Computed values

the gas-phase protolysis Ti(CH3)2Cp2 + HCOOH → Ti(HCOO)(CH3)Cp2 + CH4 by PW6B95-D3(BJ)//ωB97X-D3(BJ) (remark: the same calculation in ωB97M-V missed its lab check on transition metals' reaction enthalpies) → reaction enthalpy at 298 K -167.8 kJ/mol
ligand redistribution SnH(CH3)3(g) + AlH3(g) → SnH2(CH3)2(g) + AlH2(CH3)(g) by PW6B95-D3(BJ)//ωB97X-D3(BJ) (remark: not checked against measurements) → reaction enthalpy at 298 K -21.5 kJ/mol
Ta(CH3)3Cl2 + CH3OH → Ta(CH3O)(CH3)3Cl + HCl (gas-phase protonolysis) by ωB97M-V//ωB97X-D3(BJ) (remark: this method missed its lab check on transition metals' reaction enthalpies) → reaction enthalpy at 298 K -16.3 kJ/mol, Gibbs energy of reaction at 100 °C and 1 bar -12.1 kJ/mol, Gibbs energy of reaction at 200 °C and 1 bar -10.8 kJ/mol, Gibbs energy of reaction at 300 °C and 1 bar -9.6 kJ/mol, Gibbs energy of reaction at 400 °C and 1 bar -8.5 kJ/mol
gas-phase protolysis SiH3N(CH3)2 + CH3CH(CH3)OH → SiH2(N(CH3)2)(OCH(CH3)2) + H2 by PW6B95-D3(BJ)//ωB97X-D3(BJ) → reaction enthalpy at 298 K -106.0 kJ/mol
the gas-phase oxidative addition Ir(acac)(CO) + H2S → IrH(acac)(SH)(CO), acac: acetylacetonate by PW6B95-D3(BJ)//ωB97X-D3(BJ) (remark: the same calculation in ωB97M-V missed its lab check on transition metals' reaction enthalpies) → reaction enthalpy at 298 K -194.7 kJ/mol
In(CH3)2(OH) + H2O → In(CH3)(OH)2 + CH4 (gas-phase protonolysis) by PW6B95-D3(BJ)//ωB97X-D3(BJ) → reaction enthalpy at 298 K -55.7 kJ/mol
gas-phase protolysis Nb((CH3)3CN)(N(CH3)2)3 + CH3CH(CH3)OH → Nb(CH3CH(CH3)O)((CH3)3CN)(N(CH3)2)2 + HN(CH3)2 by ωB97M-V//ωB97X-D3(BJ) (remark: this method missed its lab check on transition metals' reaction enthalpies) → reaction enthalpy at 298 K -65.1 kJ/mol, Gibbs energy of reaction at 100 °C and 1 bar -64.9 kJ/mol, Gibbs energy of reaction at 200 °C and 1 bar -64.0 kJ/mol, Gibbs energy of reaction at 300 °C and 1 bar -62.8 kJ/mol, Gibbs energy of reaction at 400 °C and 1 bar -61.6 kJ/mol
the gas-phase ligand exchange Ir(EtCp)(cod) + AlCl3 → Ir(cod)Cl + Al(EtCp)Cl2, cod: 1,5-cyclooctadiene by r2SCAN-D4//ωB97X-D3(BJ) (remark: not checked against measurements) → reaction enthalpy at 298 K 139.7 kJ/mol